Relaxed structures from a DFT study of C on Si's site near the interface of SiO2 on Si3N4

They can include metastable forms and reference structures, such as a clean host or a free molecule. Learned potentials proposed many of the starting structures, and made any amorphous part.

A periodic cell (CH11N81O75Si96, charge +2), relaxed in r2SCAN:
264
Lattice="11.3 0 0 0 11.3 0 0.0291 0.0511 25.4063" pbc="T T T"
O 8.495 8.91 0.147
O 6.319 10.127 0.136
N 1.758 6.275 0.252
Si 6.937 8.627 0.278
Si 3.228 9.686 0.271
O 10.625 10.58 0.301
O 8.993 5.882 0.373
N 10.753 7.813 0.392
Si 9.641 2.226 0.633
O 4.955 5.901 0.71
N 4.242 8.373 0.832
N 1.723 9.092 0.841
O 11.082 2.935 0.935
Si 1.144 1.995 1.046
Si 6.12 4.826 1.001
N 3.751 11.123 1.065
N 8.306 3.064 1.227
Si 5.494 10.903 1.243
Si 3.469 3.904 1.308
Si 10.018 6.6 1.386
N 6.245 1.041 1.548
O 2.55 2.592 1.574
N 5.073 3.514 1.6
N 9.266 0.836 1.789
N 6.646 7.972 1.873
Si 10.643 11.11 1.858
Si 7.764 1.568 2.01
N 11.226 5.5 1.985
Si 1.545 6.124 1.978
N 0.69 0.877 2.225
N 2.74 4.984 2.373
N 7.096 5.263 2.39
Si 5.05 8.426 2.389
Si 1.318 9.146 2.534
Si 5.498 2.162 2.642
Si 8.026 3.866 2.72
N 11 9.74 2.822
N 5.205 10.077 2.794
Si 3.742 11.021 2.848
Si 7.405 6.888 2.933
N 9.159 7.058 2.911
H 10.278 9.028 2.884
N 1.501 7.514 3.071
N 7.056 2.542 3.346
Si 10.981 4.603 3.428
H 3.63 6.912 3.476
N 2.378 10.161 3.474
N 4.279 1.289 3.576
N 0.885 3.419 3.733
N 9.471 3.855 3.687
N 4.427 7.485 3.709
Si 0.712 1.686 3.827
H 9.688 1.691 3.949
Si 2.388 4.236 3.872
N 10.463 1.284 4.445
Si 9.681 6.715 4.548
N 11.176 5.975 4.638
N 6.854 7.255 4.606
Si 1.353 6.902 4.731
N 2.43 5.658 4.758
N 1.96 1.121 4.896
N 3.432 3.507 5.011
Si 3.533 1.841 5.088
Si 1.894 10.689 5.064
H 7.374 2.411 5.181
N 8.516 5.518 5.231
Si 5.248 7.144 5.169
Si 9.035 3.915 5.398
N 0.33 10.38 5.651
Si 10.28 0.28 5.758
N 8.036 2.654 5.93
N 9.274 7.772 5.857
Si 3.307 4.962 5.987
N 4.871 5.635 6.049
Si 7.817 6.82 5.984
N 1.845 7.695 6.215
N 3.083 10.124 6.21
H 10.92 4.864 6.282
N 8.918 10.667 6.277
H 5.558 10.619 6.423
N 10.225 4.184 6.585
N 5.071 8.222 6.566
N 4.192 1.506 6.664
Si 3.348 8.514 6.787
Si 9.305 9.078 6.909
Si 4.288 11.107 6.963
N 10.755 0.845 7.274
N 2.266 5.163 7.383
N 7.013 6.53 7.441
Si 0.377 10.624 7.356
Si 7.453 2.459 7.536
Si 5.798 5.243 7.469
N 6.058 3.519 7.646
Si 1.814 6.791 7.747
N 7.706 9.143 7.757
Si 7.983 10.883 7.759
N 6.795 0.845 7.917
Si 6.348 8.114 7.902
N 10.764 9.29 7.951
N 1.635 0.195 8.141
Si 4.662 2.525 8.083
Si 10.226 3.79 8.236
N 0.559 3.156 8.266
N 3.17 7.685 8.323
Si 0.525 1.473 8.4
N 8.913 2.705 8.486
Si 1.952 4.062 8.646
N 4.214 10.822 8.689
N 3.247 3.065 8.868
N 4.893 5.527 8.869
N 0.576 6.952 8.942
Si 5.657 0.352 9.245
N 8.881 11.174 9.196
Si 0.233 8.607 9.312
Si 2.599 10.961 9.44
N 10.192 4.88 9.546
Si 4.296 7.004 9.469
N 5.617 8.134 9.487
Si 9.388 1.48 9.608
H 5.233 4.956 9.636
N 5.087 1.845 9.7
N 1.697 9.533 9.865
N 11.085 1.278 9.958
H 9.323 4.899 10.065
N 1.679 4.812 10.171
Si 0.224 5.742 10.207
N 6.472 10.633 10.292
Si 3.565 2.293 10.427
N 2.405 0.991 10.662
Si 8.048 11.177 10.701
N 10.897 8.693 10.896
Si 5.862 9.137 10.874
N 8.428 1.585 10.995
N 3.835 6.49 11.043
H 8.777 7.074 11.035
Si 0.642 0.866 11.389
Si 2.904 5.012 11.37
Si 1.172 9.208 11.481
N 3.667 3.478 11.706
N 11.14 6.259 11.83
Si 9.946 7.557 11.782
O 7.043 8.747 11.945
N 4.452 9.18 11.915
N 8.702 10.76 12.246
Si 3.755 7.639 12.336
N 0.955 10.681 12.272
N 2.02 7.999 12.393
Si 9.078 1.177 12.516
N 10.784 1.607 12.592
O 2.195 5.401 12.785
O 5.606 4.757 12.918
Si 1.126 6.61 12.946
Si 7.432 9.943 13.031
N 6.084 11.071 13.032
Si 4.539 3.55 13.262
N 9.601 8.177 13.334
Si 4.604 10.258 13.328
O 3.262 11.155 13.515
O 5.415 2.251 13.58
H 10.2 8.966 13.559
O 8.04 1.637 13.694
N 4.645 7.057 13.757
Si 1.706 10.761 13.812
Si 6.011 5.97 13.919
O 7.452 6.771 13.892
Si 6.501 1.15 13.974
Si 0.122 1.903 14.14
O 1.227 3.071 14.16
O 0.809 6.891 14.516
Si 8.404 7.951 14.547
O 0.896 0.563 14.628
O 3.612 3.765 14.611
O 1.542 9.418 14.654
N 7.553 9.452 14.675
N 4.833 9.549 14.903
O 10.267 2.222 15.197
O 6.2 5.164 15.32
Si 4.503 7.917 15.26
Si 2.256 3.301 15.413
O 6.367 0.536 15.482
Si 1.517 8.026 15.464
Si 6.26 10.198 15.668
O 3.033 7.614 15.837
O 9.121 7.781 15.976
O 2.439 1.888 16.238
O 5.632 7.401 16.328
O 1.517 4.374 16.427
Si 6.334 5.967 16.72
Si 10.241 2.018 16.801
O 10.515 5.818 16.838
O 0.789 8.282 16.867
O 8.747 1.564 17.14
O 0.094 0.995 17.258
O 7.829 6.11 17.337
Si 9.307 6.805 17.253
O 6.097 9.973 17.271
Si 1.701 0.928 17.381
Si 0.217 4.679 17.396
O 1.981 10.606 17.469
O 10.571 3.391 17.552
O 5.471 5.118 17.744
Si 1.222 9.287 18.084
Si 7.979 1.791 18.537
O 4.686 2.819 18.488
O 7.292 3.258 18.605
O 6.838 0.706 18.698
O 2.255 1.612 18.746
O 9.673 7.531 18.668
O 11.107 9.734 18.744
Si 5.814 10.789 18.658
O 4.367 0.19 18.85
Si 5.826 3.935 18.775
O 0.647 5.099 18.883
O 2.122 8.416 19.136
Si 3.805 1.67 19.212
Si 9.99 8.873 19.546
O 9.077 1.488 19.681
O 8.576 9.616 19.776
O 6.043 9.848 19.964
O 5.806 4.696 20.195
O 3.874 6.611 20.189
Si 2.536 7.513 20.436
Si 0.748 5.035 20.487
O 3.843 2.126 20.768
O 1.819 3.87 20.826
O 1.329 6.501 20.896
Si 7.391 9.877 20.866
Si 4.884 5.688 21.083
O 10.612 8.763 21.057
Si 8.985 1.008 21.222
O 10.644 4.626 21.268
O 7.672 0.068 21.493
O 10.247 0.088 21.64
Si 3.151 3.345 21.567
O 2.895 8.539 21.642
O 8.976 2.444 21.992
O 4.042 4.623 21.968
O 5.84 6.606 21.986
O 7.329 8.767 22.049
Si 10.839 9.968 22.144
Si 10.033 3.602 22.399
O 1.11 10.268 22.415
O 11.307 2.748 22.928
Si 6.872 7.444 22.882
Si 2.206 9.182 22.932
O 2.721 2.684 22.972
O 8.162 6.509 23.252
O 10.092 9.455 23.499
Si 1.355 2.888 23.726
O 9.361 4.326 23.693
O 1.24 8.109 23.706
O 3.661 6.928 23.934
O 1.194 4.647 24.142
O 3.199 9.845 24.05
Si 8.353 5.375 24.398
N 6.245 7.76 24.452
H 9.587 1.78 24.671
O 1.42 1.772 24.889
O 6.939 4.767 24.969
C 2.022 5.195 24.959
Si 4.716 7.203 25.053
Si 10.013 9.269 25.086
O 3.057 4.44 25.196
Si 1.085 7.876 25.264

A periodic cell (CH11N81O75Si96, charge +1, net moment 1 μB), relaxed in r2SCAN:
264
Lattice="11.3 0 0 0 11.3 0 0.0291 0.0511 25.4063" pbc="T T T"
O 6.401 10.211 0.177
O 9.007 5.903 0.339
N 1.912 6.484 0.316
Si 6.945 8.688 0.273
Si 3.226 9.798 0.274
O 10.476 10.567 0.339
N 10.796 7.822 0.399
Si 1.13 2.125 0.742
Si 9.541 2.159 0.739
O 5.078 6.035 0.806
N 4.222 8.467 0.85
N 1.698 9.289 0.842
Si 6.143 4.839 1.048
N 3.793 11.196 1.049
Si 3.404 3.873 1.194
O 10.954 2.721 1.289
N 8.257 3.07 1.308
Si 5.519 10.965 1.268
O 2.615 2.484 1.357
Si 10.015 6.609 1.38
N 6.212 1.121 1.58
N 5.032 3.58 1.584
N 9.15 0.772 1.857
N 11.212 5.486 1.944
N 6.654 8.036 1.854
Si 10.567 11.108 1.885
Si 1.51 6.107 1.964
Si 7.707 1.598 2.133
N 0.669 0.949 2.171
N 2.69 4.931 2.297
N 7.116 5.307 2.406
Si 5.067 8.509 2.419
Si 1.312 9.196 2.538
Si 5.447 2.248 2.653
Si 8.017 3.909 2.802
N 10.998 9.766 2.84
N 5.212 10.152 2.813
Si 3.746 11.101 2.84
Si 7.408 6.947 2.95
N 9.171 7.112 2.873
N 1.497 7.543 3.032
H 10.28 9.056 2.963
N 6.987 2.612 3.414
Si 10.98 4.605 3.421
N 2.342 10.273 3.438
H 3.596 7.024 3.483
N 4.243 1.357 3.568
N 0.906 3.447 3.731
N 9.487 3.846 3.72
N 4.415 7.566 3.704
Si 2.41 4.26 3.848
Si 0.717 1.74 3.851
H 9.738 1.911 4.105
N 10.468 1.291 4.423
Si 9.672 6.724 4.522
N 11.178 5.995 4.594
N 6.84 7.395 4.574
N 2.457 5.701 4.698
Si 1.353 6.924 4.714
N 1.96 1.164 4.903
N 3.449 3.551 4.995
Si 3.529 1.889 5.104
N 8.449 5.564 5.092
Si 1.889 10.736 5.084
H 7.383 2.496 5.215
Si 5.258 7.234 5.168
Si 9.033 4.029 5.452
N 0.328 10.413 5.647
Si 10.282 0.316 5.768
N 9.289 7.782 5.832
N 8.068 2.715 5.948
Si 7.804 6.854 5.919
Si 3.322 5.017 5.96
N 4.884 5.684 6.011
N 1.852 7.71 6.195
N 3.091 10.145 6.184
N 8.924 10.683 6.26
H 10.876 4.987 6.366
H 5.569 10.687 6.37
N 10.185 4.3 6.641
N 5.079 8.291 6.56
N 4.189 1.538 6.662
Si 3.363 8.531 6.789
Si 9.307 9.087 6.888
Si 4.301 11.132 6.938
N 10.75 0.86 7.291
N 2.275 5.179 7.352
Si 5.807 5.274 7.429
N 7.021 6.556 7.392
Si 0.364 10.642 7.362
Si 7.48 2.486 7.547
N 6.074 3.545 7.637
Si 1.822 6.803 7.737
N 7.712 9.159 7.737
Si 7.993 10.899 7.747
N 6.805 0.867 7.904
Si 6.344 8.138 7.865
N 10.771 9.29 7.937
N 1.644 0.203 8.126
Si 4.685 2.553 8.081
Si 10.263 3.792 8.239
N 0.598 3.158 8.255
N 3.169 7.694 8.311
Si 0.543 1.493 8.404
N 8.939 2.708 8.496
Si 1.966 4.069 8.622
N 4.227 10.836 8.664
N 4.905 5.548 8.837
N 3.276 3.094 8.869
N 0.579 6.956 8.933
Si 5.671 0.363 9.226
N 8.888 11.17 9.187
Si 0.24 8.613 9.302
Si 4.3 7.019 9.442
Si 2.605 10.963 9.423
N 5.624 8.146 9.466
Si 9.412 1.467 9.598
N 10.227 4.854 9.581
H 5.265 4.983 9.599
N 5.104 1.854 9.694
N 1.699 9.547 9.863
N 11.1 1.27 9.965
H 9.37 4.841 10.117
N 1.714 4.836 10.153
Si 0.247 5.741 10.203
N 6.476 10.644 10.29
Si 3.576 2.296 10.412
N 2.425 0.99 10.653
Si 8.061 11.177 10.682
N 10.903 8.692 10.891
Si 5.873 9.138 10.853
N 8.444 1.58 10.989
N 3.865 6.495 11.032
H 8.796 7.055 11.033
Si 0.656 0.862 11.378
Si 2.929 5.02 11.351
Si 1.18 9.214 11.468
N 3.676 3.475 11.706
N 11.165 6.255 11.835
Si 9.969 7.546 11.769
O 7.051 8.739 11.934
N 4.47 9.177 11.912
N 8.712 10.754 12.238
Si 3.768 7.638 12.323
N 0.96 10.68 12.278
N 2.037 8.009 12.398
Si 9.088 1.169 12.503
N 10.791 1.598 12.601
O 2.228 5.408 12.778
O 5.612 4.737 12.943
Si 1.15 6.611 12.937
Si 7.447 9.932 13.016
N 6.097 11.059 13.037
Si 4.533 3.533 13.258
N 9.608 8.161 13.326
Si 4.615 10.248 13.319
H 10.188 8.968 13.537
O 3.271 11.14 13.524
O 5.414 2.235 13.585
O 8.049 1.634 13.687
N 4.655 7.051 13.761
Si 1.711 10.751 13.807
Si 6.006 5.955 13.936
O 7.457 6.741 13.923
Si 6.513 1.143 13.964
Si 0.121 1.888 14.145
O 1.205 3.077 14.201
O 0.834 6.878 14.517
Si 8.416 7.936 14.538
O 0.92 0.563 14.634
O 3.61 3.734 14.621
O 1.535 9.422 14.68
N 7.571 9.438 14.668
N 4.845 9.545 14.902
O 10.264 2.182 15.213
Si 4.518 7.917 15.257
Si 2.259 3.282 15.431
O 6.167 5.154 15.352
O 6.39 0.532 15.479
Si 1.533 8.016 15.462
Si 6.276 10.192 15.645
O 3.05 7.618 15.846
O 9.141 7.754 15.97
O 2.436 1.867 16.265
O 5.633 7.399 16.349
O 1.546 4.357 16.47
Si 6.327 5.965 16.741
Si 10.247 1.987 16.812
O 10.529 5.781 16.865
O 0.816 8.241 16.885
O 8.746 1.564 17.168
Si 9.315 6.775 17.242
O 0.087 0.946 17.271
O 7.835 6.089 17.335
O 6.113 9.974 17.256
Si 1.695 0.896 17.393
Si 0.236 4.648 17.426
O 1.99 10.573 17.506
O 10.6 3.351 17.57
O 5.487 5.142 17.815
Si 1.23 9.247 18.101
O 4.66 2.816 18.503
Si 7.967 1.788 18.555
O 7.272 3.252 18.638
Si 5.807 10.783 18.634
O 6.827 0.701 18.716
O 9.675 7.499 18.666
O 11.108 9.704 18.742
O 4.361 0.182 18.835
O 2.236 1.585 18.765
Si 5.803 3.922 18.812
O 0.646 5.054 18.928
Si 3.787 1.654 19.222
O 2.096 8.37 19.196
Si 9.986 8.843 19.532
O 9.052 1.478 19.711
O 8.57 9.585 19.753
O 6.026 9.823 19.933
O 5.751 4.615 20.271
O 3.806 6.492 20.258
Si 0.724 4.963 20.535
Si 2.496 7.442 20.481
O 3.827 2.076 20.787
Si 7.373 9.825 20.83
O 1.794 3.805 20.884
O 1.285 6.443 20.961
O 10.604 8.739 21.047
Si 8.947 0.974 21.241
Si 4.803 5.567 21.165
O 10.618 4.554 21.303
O 7.655 11.297 21.5
O 10.228 0.062 21.626
Si 3.074 3.209 21.664
O 2.916 8.447 21.705
O 8.903 2.394 22.037
O 7.291 8.668 21.969
O 3.973 4.501 22.076
O 5.705 6.531 22.095
Si 10.849 9.957 22.112
O 1.134 10.274 22.329
Si 10.031 3.503 22.431
O 11.286 2.568 22.824
Si 6.824 7.397 22.866
Si 2.218 9.229 22.917
O 2.623 2.42 22.992
O 8.092 6.453 23.251
O 10.171 9.444 23.491
O 9.372 4.284 23.707
Si 1.239 2.389 23.796
O 1.312 8.158 23.751
O 3.249 9.841 24.032
O 3.616 6.701 24.203
Si 8.355 5.335 24.406
N 6.18 7.876 24.395
H 9.581 1.797 24.747
O 1.167 1.121 24.857
O 1.171 3.478 24.984
O 6.929 4.768 24.991
C 2.894 5.955 25.015
O 3.287 4.741 25.126
Si 10.012 9.243 25.071
Si 4.831 7.317 25.211
Si 1.126 8.035 25.327
O 8.518 8.826 25.389

A periodic cell (CH11N81O75Si96), relaxed in r2SCAN:
264
Lattice="11.3 0 0 0 11.3 0 0.0291 0.0511 25.4063" pbc="T T T"
Si 1.006 8.025 0.01
O 6.272 10.136 0.137
Si 6.861 8.626 0.237
Si 3.189 9.753 0.319
O 8.916 5.942 0.398
O 1.775 6.678 0.449
N 10.677 7.884 0.401
O 10.456 10.593 0.372
O 4.829 5.835 0.641
Si 9.632 2.189 0.69
N 4.148 8.371 0.823
O 11.131 2.79 0.909
N 1.638 9.344 0.902
Si 6.007 4.781 1.005
Si 1.149 1.805 1.128
Si 3.265 3.75 1.147
N 3.762 11.153 1.104
N 8.317 3.087 1.253
Si 5.49 10.914 1.281
Si 9.971 6.638 1.396
N 4.932 3.48 1.535
N 6.225 1.059 1.561
O 2.49 2.449 1.781
N 6.589 7.947 1.808
N 9.2 0.844 1.878
N 11.182 5.519 1.941
Si 1.492 6.168 1.939
Si 10.537 11.078 1.955
Si 7.721 1.616 2.053
N 2.642 4.939 2.21
N 0.608 0.787 2.335
N 6.998 5.27 2.368
Si 5.008 8.425 2.373
Si 5.425 2.185 2.626
Si 1.277 9.21 2.601
Si 7.982 3.912 2.735
N 5.204 10.059 2.804
Si 7.342 6.895 2.928
N 9.101 7.083 2.889
N 10.926 9.711 2.895
Si 3.747 11.015 2.897
H 10.244 8.965 2.976
N 1.453 7.55 3.075
N 6.974 2.607 3.336
Si 10.946 4.613 3.404
H 3.544 6.96 3.476
N 2.376 10.177 3.533
N 4.285 1.263 3.611
N 0.838 3.428 3.726
N 9.441 3.862 3.678
N 4.378 7.489 3.677
Si 2.365 4.227 3.755
Si 0.661 1.702 3.88
H 9.655 1.82 4.081
N 10.416 1.321 4.509
Si 9.621 6.702 4.527
N 11.129 5.987 4.606
N 6.79 7.356 4.562
N 2.398 5.654 4.657
Si 1.315 6.901 4.705
N 1.933 1.147 4.927
N 3.421 3.52 4.918
Si 3.508 1.862 5.082
N 8.403 5.535 5.104
Si 5.209 7.196 5.149
Si 1.87 10.718 5.11
H 7.325 2.478 5.191
Si 8.994 3.994 5.411
N 0.301 10.407 5.673
Si 10.246 0.298 5.799
N 9.232 7.76 5.842
N 8.01 2.696 5.923
Si 3.274 4.969 5.902
Si 7.749 6.826 5.911
N 4.829 5.653 6.006
N 1.837 7.672 6.193
N 3.047 10.131 6.245
H 10.861 4.915 6.307
N 8.89 10.661 6.276
H 5.528 10.669 6.391
N 5.042 8.264 6.548
N 10.161 4.242 6.601
N 4.157 1.532 6.666
Si 3.331 8.508 6.79
Si 9.268 9.061 6.895
Si 4.263 11.125 6.958
N 10.707 0.83 7.333
N 2.25 5.141 7.329
Si 5.755 5.256 7.42
N 6.97 6.536 7.389
Si 0.337 10.623 7.382
Si 7.444 2.472 7.528
N 6.039 3.531 7.637
Si 1.808 6.767 7.722
N 7.673 9.141 7.753
Si 7.958 10.877 7.754
N 6.777 0.853 7.911
Si 6.303 8.12 7.853
N 10.741 9.265 7.947
N 1.615 0.192 8.146
Si 4.654 2.538 8.077
Si 10.233 3.773 8.207
N 0.568 3.14 8.253
N 3.143 7.665 8.314
Si 0.517 1.478 8.413
N 8.905 2.696 8.48
Si 1.94 4.047 8.607
N 4.204 10.835 8.687
N 4.872 5.527 8.845
N 3.244 3.07 8.873
N 0.565 6.932 8.929
Si 5.648 0.362 9.235
N 8.861 11.152 9.19
Si 0.226 8.586 9.295
Si 4.273 7.003 9.442
Si 2.584 10.951 9.431
N 5.594 8.136 9.468
Si 9.391 1.454 9.578
N 10.202 4.837 9.558
H 5.253 4.969 9.601
N 5.084 1.853 9.703
N 1.685 9.528 9.864
N 11.075 1.262 9.975
N 1.693 4.817 10.145
H 9.336 4.841 10.077
Si 0.224 5.719 10.19
N 6.452 10.641 10.3
Si 3.553 2.285 10.412
N 2.403 0.978 10.669
Si 8.039 11.176 10.681
Si 5.855 9.13 10.849
N 10.888 8.673 10.886
N 8.428 1.579 10.976
N 3.845 6.484 11.038
H 8.775 7.041 11.04
Si 2.905 5.01 11.342
Si 0.638 0.851 11.377
Si 1.16 9.199 11.463
N 3.654 3.468 11.705
N 11.145 6.235 11.83
Si 9.957 7.53 11.764
O 7.037 8.742 11.935
N 4.461 9.169 11.926
N 8.698 10.758 12.237
Si 3.751 7.633 12.323
N 0.943 10.663 12.28
N 2.018 7.996 12.397
Si 9.069 1.175 12.491
N 10.778 1.583 12.604
O 2.203 5.392 12.772
O 5.591 4.739 12.939
Si 1.131 6.597 12.932
Si 7.435 9.939 13.012
N 6.087 11.066 13.041
Si 4.507 3.536 13.253
N 9.614 8.158 13.321
Si 4.617 10.242 13.332
H 10.184 8.978 13.51
O 3.27 11.125 13.522
O 5.382 2.24 13.608
O 8.019 1.66 13.659
N 4.654 7.059 13.761
Si 1.713 10.732 13.797
Si 6.007 5.964 13.916
O 7.458 6.756 13.897
Si 6.497 1.152 13.962
Si 0.09 1.843 14.157
O 1.107 3.088 14.27
O 0.835 6.865 14.52
Si 8.42 7.943 14.529
O 0.953 0.557 14.632
O 3.56 3.747 14.599
O 1.538 9.407 14.673
N 7.579 9.447 14.663
N 4.861 9.561 14.93
O 10.186 1.988 15.203
O 6.199 5.169 15.329
Si 4.527 7.928 15.256
Si 2.229 3.294 15.439
O 6.404 0.543 15.481
Si 1.539 8.004 15.461
Si 6.308 10.203 15.667
O 3.06 7.614 15.842
O 9.137 7.76 15.964
O 2.46 1.881 16.256
O 5.658 7.422 16.336
O 1.541 4.363 16.496
Si 6.347 5.985 16.716
Si 10.235 1.927 16.809
O 10.559 5.84 16.899
O 0.834 8.249 16.887
O 0.14 0.999 17.325
O 8.803 1.421 17.296
O 7.842 6.107 17.34
Si 9.32 6.808 17.257
O 6.238 10.005 17.293
Si 1.745 0.909 17.392
O 10.488 3.386 17.395
Si 0.199 4.631 17.415
O 2.013 10.586 17.464
O 5.462 5.156 17.744
Si 1.276 9.263 18.091
O 4.712 2.804 18.406
O 7.306 3.287 18.492
Si 8.009 1.836 18.631
Si 5.834 3.931 18.714
O 9.664 7.542 18.674
Si 5.91 10.796 18.685
O 4.436 0.158 18.778
O 2.318 1.567 18.761
O 11.166 9.695 18.771
O 6.881 0.748 18.856
O 0.562 4.873 18.951
O 2.214 8.43 19.147
Si 3.882 1.636 19.166
Si 10.036 8.849 19.575
O 8.641 9.621 19.834
O 9.03 1.744 19.876
O 6.124 9.894 20.024
O 5.835 4.636 20.161
O 3.888 6.54 20.238
Si 2.56 7.477 20.433
Si 0.83 4.923 20.536
O 3.996 2.066 20.718
O 1.971 3.807 20.804
O 1.334 6.459 20.753
Si 7.473 9.906 20.939
Si 4.926 5.601 21.085
O 10.677 8.686 21.075
Si 9.152 1.035 21.323
O 10.823 4.52 21.444
O 10.389 11.307 21.426
O 7.833 0.077 21.6
Si 3.245 3.205 21.588
O 2.867 8.443 21.712
O 5.869 6.566 21.948
O 4.155 4.49 21.995
O 7.343 8.758 22.083
Si 10.912 9.943 22.106
O 9.49 2.281 22.301
O 1.177 10.285 22.358
Si 10.354 3.599 22.723
O 2.823 2.389 22.901
Si 6.854 7.423 22.892
Si 2.219 9.216 22.969
O 1.756 5.518 23.215
O 8.119 6.481 23.291
O 0.404 3.199 23.515
O 10.144 9.561 23.48
C 2.705 6.088 23.57
O 9.374 4.334 23.79
N 3.671 6.74 23.841
O 1.252 8.229 23.833
Si 1.836 2.753 24.096
O 3.243 9.841 24.072
N 6.12 7.774 24.406
Si 8.317 5.357 24.456
H 9.512 1.731 24.737
O 1.573 1.434 25.021
O 2.685 3.827 25.04
O 6.884 4.754 24.985
Si 4.675 7.204 25.119
Si 9.936 9.304 25.061
O 8.419 8.915 25.31
